crystal  space group  theory  electronic density of states near the Fermi level (within about 0.2 eV) [states/eV per atom]
HfSb2  I4/mcm  optB88-vdW  0.230